Relaxed structures from a DFT study of an As dangling bond (backed by two Ga and one As) near the interface of Al2O3 on As-terminated GaAs(001)

They can include metastable forms and reference structures, such as a clean host or a free molecule. Learned potentials proposed many of the starting structures, and made any amorphous part.

A reaction's end (Al56As56Ga48H4O78), relaxed in r2SCAN:
242
Lattice="11.3358 0 0 0 11.3358 0 -0.0883 -0.3394 31.3893" pbc="T T T"
As 9.573 3.44 0.195
As 3.632 3.548 0.279
As 1.15 6.565 0.314
As 7.518 7.301 0.345
As 0.859 0.402 0.402
H 0.079 5.508 0.527
As 10.306 10.024 0.564
As 4.841 10.148 0.739
As 6.548 0.588 0.939
Ga 8.539 5.301 1.479
Ga 11.166 2.499 1.714
Ga 2.705 5.275 1.729
Ga 5.362 2.681 1.774
Ga 0.027 8.069 1.851
Ga 5.875 8.173 1.899
Ga 2.745 11.01 1.907
Ga 8.559 10.934 2.099
As 7.049 3.959 3.058
As 4.227 6.734 3.095
As 1.321 3.849 3.2
As 9.831 6.683 3.17
As 9.918 1.134 3.349
As 4.113 1.157 3.307
As 1.428 9.484 3.288
As 7.126 9.531 3.475
Ga 5.631 5.317 4.545
Ga 8.394 2.556 4.623
Ga 11.259 5.283 4.602
Ga 2.703 2.522 4.721
Ga 2.849 8.06 4.657
Ga -0.012 10.952 4.683
Ga 5.59 11.026 4.693
Ga 8.525 8.04 4.754
As 4.212 3.929 6.039
As 1.381 6.668 6.048
As 1.362 1.037 6.121
As 7.034 1.099 6.071
As 9.842 3.909 6.071
As 7.016 6.669 6.088
As 4.201 9.546 6.074
As 9.92 9.528 6.1
Ga 5.604 2.503 7.474
Ga 11.252 2.458 7.488
Ga 2.795 5.289 7.497
Ga 8.44 5.288 7.517
Ga -0.005 8.104 7.487
Ga 5.627 8.137 7.485
Ga 2.79 10.951 7.518
Ga 8.461 10.969 7.471
As 9.861 1.036 8.918
As 4.218 1.06 8.898
As 1.361 3.857 8.9
As 7.023 3.875 8.923
As 4.211 6.718 8.905
As 9.878 6.716 8.9
As 1.379 9.515 8.922
As 7.051 9.549 8.9
Ga 2.783 2.444 10.327
Ga 8.438 2.454 10.327
Ga 5.638 5.324 10.332
Ga 11.278 5.281 10.311
Ga 2.785 8.097 10.337
Ga 8.459 8.119 10.329
Ga 11.274 10.918 10.322
Ga 5.647 10.992 10.313
As 1.368 0.993 11.721
As 4.206 3.91 11.716
As 9.809 3.921 11.73
As 1.368 6.658 11.748
As 4.226 9.54 11.687
As 7.067 1.041 11.773
As 7.067 6.702 11.787
As 9.854 9.514 11.766
Ga 11.205 2.425 13.026
Ga 5.676 2.56 13.111
Ga 5.64 8.171 13.128
Ga 2.798 10.882 13.131
Ga 2.809 5.277 13.197
Ga 11.24 8.03 13.15
Ga 8.467 10.941 13.224
Ga 8.45 5.297 13.301
As 4.287 1.059 14.412
As 9.923 1.06 14.549
As 1.294 3.782 14.463
As 1.375 9.39 14.514
As 4.226 6.792 14.571
As 7.026 9.498 14.628
As 7.001 3.87 14.725
As 9.947 6.657 14.738
Ga 2.544 2.105 15.702
Ga 0.066 10.899 15.878
Ga 5.645 11.06 15.941
Ga 8.513 2.404 16.098
H 3.438 3.782 16.124
Ga 0.005 5.056 16.115
Ga 5.548 5.402 16.074
Ga 2.691 7.994 16.085
Ga 8.57 8.206 16.108
As 9.533 10.15 17.145
As 3.683 10.112 17.158
As 1.828 0.517 17.385
As 7.016 0.999 17.546
As 10.096 3.533 17.539
As 3.728 4.423 17.511
As 1.837 6.077 17.54
As 7.091 6.722 17.514
H 5.914 2.081 17.711
Al 8.704 5.202 18.583
Al 10.053 9.861 19.406
Al 4.262 10.291 19.499
O 9.761 6.125 19.645
Al 6.412 7.425 19.718
O 10.924 8.351 19.933
O 5.112 8.772 20.024
O 5.323 0.32 20.09
O 8.429 10.16 20.118
O 2.735 1.996 20.242
O 8.185 4.372 20.155
O 2.299 7.607 20.194
O 2.596 10.376 20.166
Al 7.276 0.144 20.29
O 5.487 3.279 20.416
O 5.138 6.28 20.418
Al 1.223 9.11 20.368
O 0.085 10.674 20.381
Al 1.501 0.587 20.45
Al 1.566 5.942 20.452
O 8.252 1.627 20.563
Al 4.451 1.824 20.563
O 0.277 1.965 20.621
O 0.363 4.624 20.56
O 2.867 4.694 20.704
Al 3.975 7.595 20.702
Al 7.251 3.1 20.82
O 7.767 7.763 20.771
Al 1.551 3.299 20.898
Al 9.915 4.767 20.889
Al 9.617 7.433 20.875
Al 4.592 4.729 21.124
Al 9.992 1.674 21.281
Al 7.889 9.246 21.855
O 9.708 3.288 22.056
O 9.735 6.074 22.118
O 9.622 8.898 22.126
O 1.086 9.083 22.143
O 7.209 10.928 22.111
O 1.818 0.616 22.285
O 4.416 1.733 22.336
O 1.378 6.372 22.314
O 3.802 7.731 22.434
Al 10.943 10.113 22.364
O 10.138 0.386 22.464
O 7.02 2.958 22.599
O 1.524 3.459 22.828
O 4.838 4.571 22.842
Al 2.08 7.89 22.946
O 4.198 10.267 22.94
Al 3.452 0.407 23.024
O 6.703 8.527 23.162
Al 4.962 8.818 23.266
Al 5.461 2.638 23.444
Al 8.589 3.095 23.417
Al 1.399 1.826 23.527
Al 1.342 5.112 23.544
Al 7.512 0.243 23.74
Al 9.543 5.982 23.832
O 8.652 1.562 24.2
O 11.185 10.301 24.167
O 6.017 0.967 24.357
O 8.532 4.551 24.369
Al 10.053 0.401 24.479
O 2.78 1.17 24.49
O -0.002 1.752 24.516
O 11.14 5.449 24.517
O 2.739 5.644 24.533
O 8.767 7.414 24.451
O 8.649 10.428 24.55
Al 4.602 5.092 24.578
O 2.065 8.466 24.62
Al 6.754 7.684 24.823
O 4.977 3.359 24.945
O 4.94 8.251 24.938
O 6.311 5.952 25.031
Al 9.131 8.91 25.337
Al 0.789 9.497 25.358
Al 7.545 4.929 25.849
Al 3.479 9.016 25.782
O 4.259 10.608 25.937
Al 5.612 0.39 25.99
Al 2.861 0.552 26.17
Al -0.006 1.996 26.272
Al 10.851 5.105 26.296
Al 2.685 6.058 26.328
O 7.591 8.526 26.272
O 10.74 8.765 26.284
O 1.925 10.335 26.345
O 10.318 0.541 26.477
O 4.11 5.066 26.45
O 9.066 5.646 26.636
Al 4.737 3.425 26.723
O 10.645 3.48 26.702
O 4.455 1.537 26.825
O 1.681 1.841 26.823
O 6.988 0.08 26.922
O 3.139 7.697 26.944
O 6.574 3.881 26.968
O 1.082 5.653 26.952
Al 7.736 8.399 28
Al 11.129 8.735 28.097
Al 10.318 0.39 28.251
O 3.804 3.189 28.406
Al 8.888 5.63 28.416
O 7.469 6.731 28.515
Al 6.935 0.161 28.637
Al 1.633 2.355 28.56
O 9.425 8.644 28.619
O 0.197 10.405 28.65
Al 4.434 1.43 28.735
Al 6.821 3.587 28.74
O 1.026 7.642 28.683
Al 2.953 7.72 28.743
O 11.132 1.866 28.773
O 8.498 4.001 28.918
O 10.545 5.472 28.91
Al 1.027 5.751 28.89
O 5.131 -0.217 28.993
O 6.239 1.944 28.986
O 8.8 0.056 29.101
O 2.639 0.929 29.077
O 2.894 5.915 29.064
O 1.086 3.908 29.199
O 7.12 9.55 29.222
O 4.851 7.804 29.274
Al 10.546 3.59 29.379
O 5.666 4.88 29.4
O 2.939 9.447 29.363
Al 3.901 4.511 29.624
Al 1.75 10.769 29.564
Al 6.121 6.582 29.741
Al 4.756 9.561 29.727
Al 8.815 9.777 29.94
H 6.843 0.412 30.872

A reaction's end (Al56As56Ga48H4O78), relaxed in r2SCAN:
242
Lattice="11.3358 0 0 0 11.3358 0 -0.0883 -0.3394 31.3893" pbc="T T T"
As 9.626 3.466 0.069
As 3.641 3.538 0.271
As 1.142 6.546 0.288
As 7.531 7.298 0.321
As 0.872 0.395 0.386
H 0.074 5.487 0.509
As 10.321 10.017 0.556
As 4.854 10.148 0.736
As 6.562 0.586 0.927
Ga 8.574 5.277 1.415
Ga 11.164 2.512 1.641
Ga 2.708 5.271 1.71
Ga 5.378 2.676 1.763
Ga 0.039 8.062 1.831
Ga 5.893 8.171 1.885
Ga 2.756 11.011 1.895
Ga 8.575 10.935 2.087
As 7.073 3.963 3.025
As 4.239 6.733 3.072
As 9.84 6.673 3.141
As 1.322 3.841 3.17
As 4.126 1.158 3.296
As 9.938 1.151 3.311
As 1.441 9.48 3.27
As 7.143 9.53 3.46
Ga 5.652 5.318 4.518
Ga 8.413 2.56 4.596
Ga 11.274 5.283 4.575
Ga 2.867 8.062 4.638
Ga 2.713 2.531 4.701
Ga 8.545 8.036 4.733
Ga 0.001 10.962 4.654
Ga 5.607 11.028 4.677
As 7.054 1.104 6.05
As 4.229 3.937 6.021
As 1.397 6.667 6.025
As 1.375 1.043 6.102
As 9.86 3.912 6.05
As 7.03 6.672 6.069
As 4.218 9.549 6.057
As 9.936 9.535 6.078
Ga 5.625 2.509 7.455
Ga 11.267 2.463 7.472
Ga 2.816 5.302 7.484
Ga 8.462 5.294 7.494
Ga 0.014 8.106 7.461
Ga 5.645 8.142 7.47
Ga 2.808 10.959 7.497
Ga 8.479 10.976 7.454
As 9.876 1.045 8.908
As 4.24 1.064 8.879
As 1.379 3.867 8.884
As 7.052 3.881 8.902
As 4.226 6.737 8.902
As 9.895 6.725 8.882
As 1.398 9.517 8.895
As 7.068 9.555 8.886
Ga 2.805 2.454 10.304
Ga 8.456 2.465 10.327
Ga 5.672 5.335 10.302
Ga 11.296 5.291 10.293
Ga 2.806 8.132 10.34
Ga 8.48 8.13 10.317
Ga 11.289 10.909 10.294
Ga 5.664 10.994 10.305
As 1.399 0.97 11.68
As 4.254 3.912 11.68
As 9.841 3.933 11.732
As 1.371 6.686 11.733
As 4.238 9.578 11.71
As 7.083 1.042 11.765
As 7.087 6.716 11.773
As 9.869 9.527 11.763
Ga 11.228 2.377 12.974
Ga 5.682 2.537 13.114
Ga 2.879 5.337 13.118
Ga 5.658 8.186 13.123
Ga 11.267 8.068 13.162
Ga 2.826 10.944 13.181
Ga 8.487 10.958 13.23
Ga 8.455 5.302 13.293
As 1.551 3.605 14.293
As 4.245 1.163 14.494
As 1.394 9.425 14.527
As 9.951 1.075 14.56
As 4.248 6.801 14.563
As 7.012 9.539 14.628
As 7.008 3.877 14.695
As 9.889 6.737 14.739
H 0.511 4.546 14.916
Ga 0.104 10.938 15.911
Ga 5.632 11.109 15.934
Ga 5.442 5.276 16.048
Ga 2.835 2.438 16.081
Ga 8.504 2.428 16.071
Ga 2.714 8.01 16.076
Ga 8.486 8.241 16.149
Ga 11.146 5.368 16.415
As 3.685 10.138 17.169
As 9.559 10.149 17.156
As 1.84 0.56 17.411
As 7.033 1.017 17.543
As 3.692 4.295 17.487
As 1.888 6.081 17.548
As 7.005 6.69 17.506
As 10.063 3.56 17.56
H 5.944 2.112 17.72
Al 8.636 5.219 18.618
Al 10.043 9.856 19.422
Al 4.25 10.282 19.512
O 9.725 6.13 19.66
Al 6.396 7.417 19.731
O 10.914 8.344 19.954
O 5.096 8.766 20.043
O 5.319 0.314 20.09
O 8.413 10.157 20.122
O 8.155 4.379 20.183
O 2.28 7.596 20.225
O 2.588 10.364 20.19
Al 7.266 0.145 20.299
O 2.723 2.002 20.253
Al 1.482 0.593 20.415
O 5.476 3.263 20.42
O 5.13 6.279 20.445
Al 1.211 9.108 20.394
O 0.066 10.672 20.404
Al 1.549 5.942 20.512
O 8.246 1.627 20.561
Al 4.437 1.815 20.566
O 0.257 1.974 20.597
O 0.343 4.631 20.573
O 2.84 4.696 20.747
Al 3.962 7.586 20.722
Al 7.232 3.088 20.829
O 7.757 7.765 20.783
Al 1.533 3.297 20.915
Al 9.896 4.772 20.903
Al 9.605 7.438 20.901
Al 4.576 4.717 21.111
Al 9.984 1.68 21.279
Al 7.878 9.252 21.861
O 9.694 3.288 22.061
O 9.733 6.074 22.143
O 9.613 8.919 22.142
O 7.207 10.936 22.12
O 1.071 9.084 22.169
O 1.768 0.63 22.281
O 4.395 1.712 22.337
O 1.342 6.372 22.358
Al 10.941 10.142 22.38
O 10.139 0.419 22.489
O 3.786 7.726 22.454
O 7.007 2.927 22.603
O 1.489 3.453 22.845
O 4.834 4.548 22.832
Al 3.401 0.401 23.011
Al 2.066 7.89 22.969
O 4.162 10.265 22.952
O 6.689 8.537 23.165
Al 4.946 8.825 23.27
Al 5.441 2.618 23.44
Al 8.573 3.082 23.417
Al 1.351 1.822 23.554
Al 1.317 5.097 23.578
Al 7.513 0.243 23.751
Al 9.534 5.961 23.86
O 8.64 1.567 24.232
O 11.203 10.348 24.184
O 6.013 0.957 24.364
O 8.505 4.534 24.366
O 8.755 7.406 24.449
Al 10.05 0.426 24.524
O 2.746 1.151 24.488
O 2.737 5.639 24.532
O -0.029 1.819 24.592
Al 4.588 5.077 24.561
O 11.114 5.394 24.572
O 2.056 8.468 24.641
O 8.656 10.431 24.559
Al 6.74 7.681 24.817
O 4.944 3.342 24.936
O 4.933 8.257 24.942
O 6.287 5.948 25.016
Al 9.12 8.903 25.333
Al 0.784 9.511 25.369
Al 7.51 4.919 25.835
Al 3.478 9.015 25.79
O 4.252 10.607 25.949
Al 5.613 0.38 25.995
Al 2.856 0.552 26.171
Al 2.696 6.059 26.323
O 7.578 8.527 26.263
O 10.732 8.759 26.278
Al -0.013 2.005 26.369
Al 10.833 5.117 26.381
O 1.916 10.343 26.366
O 10.307 0.538 26.496
O 4.108 5.055 26.451
O 9.025 5.638 26.61
Al 4.719 3.411 26.71
O 4.461 1.533 26.829
O 1.707 1.869 26.816
O 6.991 0.07 26.926
O 10.634 3.492 26.925
O 1.104 5.648 26.942
O 3.152 7.692 26.948
O 6.55 3.862 26.951
Al 7.72 8.405 27.989
Al 11.123 8.704 28.093
Al 10.333 0.342 28.266
O 3.76 3.169 28.414
Al 8.86 5.657 28.392
O 7.439 6.737 28.492
Al 6.946 0.15 28.642
Al 1.723 2.371 28.558
O 9.415 8.62 28.611
Al 4.447 1.411 28.736
O 11.197 1.802 28.73
Al 6.815 3.583 28.721
O 1.039 7.635 28.678
Al 2.962 7.715 28.744
O 0.2 10.363 28.653
O 10.549 5.51 28.773
O 8.489 4.018 28.865
Al 1.039 5.753 28.887
O 5.145 -0.227 28.994
O 6.24 1.942 28.983
O 8.808 0.031 29.109
O 2.663 0.903 29.067
Al 10.552 3.566 29.109
O 1.081 3.911 29.141
O 2.905 5.912 29.072
O 7.116 9.542 29.224
O 4.852 7.798 29.274
O 5.661 4.869 29.385
O 2.948 9.438 29.363
Al 3.901 4.504 29.625
Al 1.756 10.754 29.552
Al 6.113 6.575 29.734
Al 4.763 9.554 29.728
Al 8.811 9.745 29.948
H 6.855 0.413 30.86

A reaction's end (Al56As56Ga48H4O78), relaxed in r2SCAN:
242
Lattice="11.3358 0 0 0 11.3358 0 -0.0883 -0.3394 31.3893" pbc="T T T"
As 9.624 3.466 0.065
As 3.64 3.537 0.271
As 1.138 6.544 0.284
As 7.532 7.3 0.319
As 0.873 0.398 0.385
H 0.068 5.488 0.508
As 10.323 10.019 0.556
As 4.854 10.149 0.734
As 6.563 0.586 0.925
Ga 8.574 5.278 1.415
Ga 11.163 2.517 1.641
Ga 2.706 5.273 1.708
Ga 5.378 2.676 1.764
Ga 0.04 8.064 1.83
Ga 5.893 8.173 1.886
Ga 2.757 11.012 1.896
Ga 8.576 10.936 2.087
As 7.073 3.964 3.024
As 4.238 6.734 3.071
As 9.841 6.674 3.14
As 1.321 3.846 3.172
As 4.126 1.159 3.296
As 9.938 1.153 3.311
As 1.441 9.482 3.269
As 7.144 9.532 3.462
Ga 5.651 5.32 4.519
Ga 8.412 2.562 4.598
Ga 11.274 5.289 4.581
Ga 2.867 8.064 4.641
Ga 2.714 2.534 4.702
Ga 8.546 8.038 4.735
Ga 0.003 10.965 4.655
Ga 5.607 11.03 4.681
As 4.23 3.938 6.022
As 1.397 6.674 6.032
As 1.377 1.045 6.102
As 7.054 1.107 6.053
As 9.858 3.915 6.051
As 7.031 6.672 6.068
As 9.938 9.537 6.079
As 4.218 9.551 6.06
Ga 5.623 2.51 7.462
Ga 11.27 2.469 7.472
Ga 2.816 5.303 7.487
Ga 8.458 5.293 7.499
Ga 0.017 8.117 7.473
Ga 5.645 8.141 7.47
Ga 2.808 10.962 7.503
Ga 8.482 10.977 7.457
As 9.882 1.049 8.906
As 4.236 1.067 8.888
As 1.381 3.867 8.887
As 7.045 3.883 8.912
As 4.227 6.737 8.903
As 9.897 6.723 8.881
As 1.399 9.53 8.912
As 7.067 9.555 8.884
Ga 2.802 2.454 10.32
Ga 8.462 2.465 10.325
Ga 5.655 5.328 10.318
Ga 11.302 5.296 10.297
Ga 2.809 8.129 10.344
Ga 8.48 8.126 10.311
Ga 11.301 10.943 10.314
Ga 5.662 10.99 10.306
As 1.391 1.009 11.728
As 4.226 3.919 11.705
As 9.848 3.926 11.727
As 1.385 6.678 11.737
As 9.875 9.53 11.743
As 4.237 9.577 11.716
As 7.086 1.04 11.759
As 7.083 6.715 11.77
Ga 5.67 2.53 13.097
Ga 11.264 2.462 13.052
Ga 11.271 8.072 13.133
Ga 5.655 8.175 13.125
Ga 2.82 5.289 13.183
Ga 2.827 10.947 13.186
Ga 8.487 10.937 13.208
Ga 8.479 5.309 13.266
As 9.976 1.034 14.531
As 4.262 1.151 14.494
As 1.396 3.762 14.483
As 1.406 9.403 14.528
As 4.251 6.781 14.562
As 7.035 9.511 14.625
As 7.015 3.872 14.667
As 9.943 6.712 14.707
Ga 0.129 10.915 15.92
Ga 5.634 11.074 15.917
Ga 8.424 2.284 15.964
Ga 2.837 2.469 16.017
Ga 0.167 5.227 15.962
Ga 5.447 5.255 16.043
Ga 2.728 7.983 16.09
Ga 8.55 8.22 16.135
As 9.874 3.832 17.2
As 3.69 10.13 17.17
As 9.569 10.149 17.156
As 1.87 0.57 17.392
As 7.018 0.99 17.543
As 3.731 4.271 17.498
As 1.897 6.036 17.549
As 6.996 6.726 17.502
H 5.934 2.092 17.689
H 10.686 2.984 18.155
Al 8.604 5.31 18.653
Al 10.044 9.851 19.422
Al 4.252 10.289 19.51
O 9.739 6.135 19.69
Al 6.396 7.437 19.736
O 10.916 8.345 19.965
O 5.099 8.775 20.05
O 5.328 0.32 20.088
O 8.212 4.33 20.143
O 8.413 10.148 20.128
O 2.724 2.005 20.25
O 2.282 7.598 20.214
O 2.591 10.369 20.19
Al 7.271 0.137 20.311
Al 1.483 0.593 20.396
O 5.491 3.268 20.416
O 5.134 6.286 20.443
Al 1.215 9.11 20.393
O 0.067 10.672 20.403
O 0.34 4.616 20.548
Al 1.548 5.937 20.471
O 8.26 1.617 20.558
Al 4.442 1.823 20.556
O 0.245 1.978 20.562
O 2.84 4.695 20.742
Al 3.96 7.589 20.718
Al 7.246 3.08 20.819
O 7.761 7.759 20.796
Al 1.539 3.295 20.916
Al 9.908 4.775 20.928
Al 9.615 7.446 20.926
Al 4.579 4.721 21.103
Al 9.99 1.674 21.288
Al 7.879 9.25 21.873
O 9.702 3.285 22.07
O 7.212 10.937 22.126
O 9.732 6.071 22.161
O 9.616 8.92 22.155
O 1.076 9.084 22.168
O 1.762 0.644 22.27
O 4.398 1.718 22.329
O 1.333 6.365 22.339
Al 10.949 10.142 22.384
O 10.147 0.419 22.494
O 3.781 7.727 22.45
O 7.016 2.93 22.593
O 1.479 3.452 22.837
O 4.837 4.549 22.823
O 4.16 10.271 22.942
Al 3.398 0.407 22.998
Al 2.061 7.878 22.965
O 6.683 8.542 23.168
Al 4.938 8.829 23.269
Al 5.446 2.621 23.432
Al 8.576 3.08 23.423
Al 1.348 1.823 23.556
Al 1.311 5.1 23.571
Al 7.516 0.242 23.758
Al 9.53 5.96 23.88
O 8.643 1.565 24.233
O 11.21 10.351 24.186
O 6.016 0.963 24.36
O 8.499 4.532 24.369
Al 10.054 0.424 24.534
O 2.745 1.151 24.481
O 2.734 5.643 24.519
O 8.749 7.409 24.453
O -0.029 1.821 24.596
Al 4.586 5.078 24.554
O 11.114 5.396 24.578
O 2.05 8.457 24.638
O 8.659 10.429 24.562
Al 6.731 7.685 24.821
O 4.948 3.345 24.929
O 4.926 8.26 24.94
O 6.283 5.951 25.014
Al 9.115 8.902 25.34
Al 0.784 9.504 25.369
Al 7.504 4.921 25.836
Al 3.471 9.022 25.791
O 4.256 10.612 25.942
Al 5.614 0.386 25.993
Al 2.859 0.552 26.165
Al 2.695 6.065 26.313
O 7.571 8.53 26.266
O 10.73 8.757 26.279
Al -0.012 2.004 26.376
O 4.103 5.056 26.44
Al 10.834 5.121 26.392
O 1.925 10.335 26.358
O 10.308 0.536 26.496
O 9.021 5.641 26.606
Al 4.716 3.413 26.705
O 4.46 1.537 26.825
O 1.71 1.867 26.812
O 6.993 0.077 26.923
O 10.632 3.493 26.924
O 1.109 5.65 26.94
O 3.153 7.694 26.946
O 6.545 3.865 26.951
Al 7.716 8.407 27.993
Al 11.122 8.703 28.097
Al 10.334 0.34 28.267
O 3.756 3.171 28.41
Al 8.857 5.659 28.39
O 7.437 6.738 28.491
Al 6.946 0.153 28.641
Al 1.73 2.374 28.554
O 9.413 8.622 28.612
O 0.203 10.363 28.65
Al 4.447 1.412 28.734
O 11.2 1.802 28.72
Al 6.814 3.586 28.721
O 1.04 7.636 28.677
Al 2.964 7.716 28.743
O 10.55 5.512 28.756
O 8.488 4.02 28.862
Al 1.042 5.755 28.888
O 5.144 -0.226 28.988
O 6.238 1.944 28.981
O 8.808 0.031 29.108
O 2.664 0.903 29.065
Al 10.553 3.565 29.104
O 1.081 3.911 29.137
O 2.907 5.913 29.072
O 7.114 9.545 29.225
O 4.853 7.8 29.272
O 5.659 4.87 29.384
O 2.95 9.439 29.361
Al 3.899 4.504 29.627
Al 1.757 10.756 29.554
Al 6.111 6.575 29.735
Al 4.765 9.556 29.727
Al 8.808 9.747 29.951
H 6.854 0.415 30.858

A reaction's end (Al56As56Ga48H4O78), relaxed in r2SCAN:
242
Lattice="11.3358 0 0 0 11.3358 0 -0.0883 -0.3394 31.3893" pbc="T T T"
As 9.62 3.464 0.081
As 3.634 3.543 0.275
As 1.14 6.554 0.291
As 7.527 7.299 0.325
As 0.869 0.398 0.388
H 0.069 5.497 0.507
As 10.318 10.021 0.562
As 4.849 10.148 0.736
As 6.556 0.586 0.93
Ga 8.566 5.28 1.419
Ga 11.159 2.514 1.652
Ga 2.701 5.277 1.713
Ga 5.37 2.679 1.763
Ga 0.033 8.066 1.834
Ga 5.886 8.172 1.887
Ga 2.75 11.013 1.898
Ga 8.567 10.937 2.09
As 7.063 3.966 3.027
As 4.229 6.738 3.077
As 9.829 6.679 3.142
As 1.313 3.85 3.177
As 4.116 1.163 3.296
As 9.927 1.154 3.317
As 1.431 9.486 3.274
As 7.133 9.534 3.464
Ga 5.639 5.321 4.52
Ga 8.399 2.565 4.6
Ga 11.259 5.293 4.579
Ga 2.855 8.067 4.643
Ga 2.703 2.534 4.702
Ga 8.534 8.039 4.736
Ga -0.008 10.967 4.659
Ga 5.594 11.033 4.679
As 4.216 3.939 6.023
As 1.379 6.677 6.031
As 1.364 1.049 6.105
As 7.037 1.111 6.053
As 9.842 3.923 6.052
As 7.017 6.676 6.07
As 9.923 9.54 6.08
As 4.203 9.557 6.06
Ga 5.607 2.511 7.463
Ga 11.256 2.478 7.465
Ga 2.793 5.302 7.479
Ga 8.438 5.296 7.502
Ga 0 8.12 7.471
Ga 5.628 8.144 7.466
Ga 2.793 10.966 7.505
Ga 8.463 10.98 7.45
As 4.218 1.072 8.893
As 9.861 1.061 8.891
As 1.367 3.868 8.89
As 7.022 3.888 8.916
As 4.199 6.74 8.889
As 9.88 6.727 8.882
As 1.381 9.534 8.911
As 7.047 9.56 8.88
Ga 2.786 2.459 10.331
Ga 8.444 2.465 10.318
Ga 5.608 5.327 10.307
Ga 11.283 5.297 10.293
Ga 2.791 8.129 10.337
Ga 8.457 8.132 10.302
Ga 5.644 10.994 10.305
Ga 11.284 10.965 10.293
As 1.371 1.01 11.729
As 4.198 3.926 11.728
As 9.841 3.918 11.723
As 1.37 6.675 11.737
As 7.033 6.722 11.743
As 4.216 9.573 11.709
As 9.844 9.568 11.715
As 7.065 1.049 11.754
Ga 11.235 2.44 13.068
Ga 5.664 2.536 13.11
Ga 11.279 8.138 13.068
Ga 5.623 8.177 13.13
Ga 2.798 5.307 13.219
Ga 8.383 5.259 13.199
Ga 2.806 10.936 13.181
Ga 8.463 10.961 13.214
As 9.946 1.041 14.549
As 4.252 1.133 14.476
As 1.393 3.728 14.494
As 9.693 6.907 14.511
As 1.392 9.392 14.54
As 4.247 6.772 14.588
As 6.986 9.544 14.618
As 7.028 3.847 14.691
H 10.633 6.087 15.406
Ga 0.114 10.928 15.911
Ga 5.612 11.093 15.929
Ga 2.861 2.426 16.011
Ga 5.481 5.25 16.048
Ga 8.505 2.352 16.063
Ga 2.72 7.963 16.107
Ga 8.44 8.291 16.177
Ga 0.334 4.67 16.432
As 3.674 10.117 17.173
As 9.572 10.158 17.166
As 1.853 0.563 17.395
As 7.008 0.996 17.541
As 3.816 4.197 17.51
As 7.039 6.673 17.505
As 10.014 3.458 17.612
As 2.003 5.97 17.648
H 5.923 2.096 17.705
Al 8.69 5.224 18.615
Al 10.056 9.853 19.43
Al 4.264 10.278 19.513
O 9.772 6.121 19.663
Al 6.418 7.408 19.731
O 10.932 8.343 19.951
O 5.119 8.761 20.035
O 5.333 0.307 20.094
O 8.424 10.152 20.127
O 8.181 4.381 20.178
O 2.301 7.599 20.224
O 2.603 10.362 20.192
Al 7.278 0.139 20.309
O 2.741 1.991 20.253
Al 1.5 0.586 20.42
O 5.504 3.258 20.43
O 5.151 6.274 20.443
Al 1.228 9.104 20.395
O 0.081 10.669 20.406
Al 1.584 5.925 20.477
O 8.261 1.621 20.559
Al 4.457 1.814 20.566
O 0.278 1.966 20.606
O 0.37 4.615 20.576
Al 3.982 7.583 20.72
Al 7.26 3.091 20.831
O 2.87 4.677 20.756
O 7.782 7.754 20.779
Al 1.557 3.286 20.925
Al 9.925 4.763 20.907
Al 9.632 7.43 20.901
Al 4.604 4.711 21.116
Al 10.001 1.672 21.277
Al 7.896 9.244 21.861
O 9.71 3.28 22.062
O 9.752 6.067 22.143
O 9.632 8.911 22.142
O 7.222 10.928 22.125
O 1.087 9.079 22.169
O 1.789 0.622 22.285
O 4.413 1.713 22.339
O 1.367 6.363 22.343
Al 10.957 10.136 22.381
O 10.151 0.411 22.489
O 3.806 7.723 22.451
O 7.029 2.925 22.606
O 1.51 3.444 22.85
O 4.861 4.549 22.837
O 4.186 10.263 22.95
Al 3.424 0.398 23.013
Al 2.083 7.88 22.962
O 6.706 8.527 23.163
Al 4.963 8.82 23.271
Al 5.461 2.618 23.441
Al 8.594 3.075 23.422
Al 1.37 1.814 23.556
Al 1.338 5.095 23.567
Al 7.528 0.238 23.755
Al 9.55 5.957 23.858
O 8.657 1.56 24.235
O 11.218 10.341 24.184
O 6.029 0.955 24.365
O 8.525 4.529 24.37
O 8.771 7.401 24.45
Al 10.065 0.418 24.525
O 2.764 1.145 24.492
O 2.752 5.634 24.531
O -0.014 1.808 24.589
Al 4.604 5.073 24.565
O 11.133 5.394 24.563
O 2.072 8.461 24.636
O 8.67 10.424 24.561
Al 6.755 7.674 24.818
O 4.958 3.337 24.937
O 4.95 8.251 24.942
O 6.304 5.942 25.021
Al 9.134 8.897 25.336
Al 0.8 9.501 25.367
Al 7.528 4.914 25.839
Al 3.491 9.009 25.788
O 4.266 10.601 25.949
Al 5.624 0.377 25.995
Al 2.869 0.544 26.173
Al 2.706 6.053 26.322
O 7.592 8.52 26.265
O 10.747 8.753 26.278
Al 0 1.999 26.364
Al 10.849 5.108 26.366
O 1.931 10.332 26.366
O 10.32 0.534 26.497
O 4.119 5.05 26.453
O 9.045 5.635 26.614
Al 4.731 3.406 26.712
O 4.471 1.528 26.831
O 1.716 1.858 26.82
O 7.002 0.067 26.926
O 10.65 3.487 26.908
O 1.111 5.645 26.942
O 3.162 7.686 26.947
O 6.563 3.858 26.953
Al 7.732 8.399 27.992
Al 11.134 8.704 28.093
Al 10.342 0.344 28.267
O 3.769 3.164 28.416
Al 8.876 5.649 28.396
O 7.454 6.73 28.497
Al 6.954 0.146 28.642
Al 1.73 2.367 28.56
O 9.427 8.619 28.612
Al 4.455 1.406 28.737
O 11.202 1.805 28.738
Al 6.826 3.578 28.724
O 1.047 7.631 28.677
Al 2.969 7.711 28.743
O 0.209 10.364 28.655
O 10.558 5.501 28.799
O 8.501 4.01 28.868
Al 1.047 5.749 28.887
O 5.153 -0.232 28.994
O 6.248 1.937 28.985
O 8.816 0.031 29.11
O 2.671 0.9 29.073
Al 10.563 3.565 29.137
O 1.093 3.907 29.148
O 2.912 5.908 29.072
O 7.127 9.539 29.224
O 4.86 7.795 29.273
O 5.669 4.864 29.387
O 2.954 9.434 29.364
Al 3.907 4.5 29.626
Al 1.762 10.752 29.556
Al 6.12 6.571 29.733
Al 4.768 9.55 29.728
Al 8.821 9.746 29.946
H 6.85 0.413 30.864
